Sc$_{3}$Sb$_{2}$Se (Immm, orthorhombic) / linear response in r²SCAN / λ$_{e}$-ph 0.23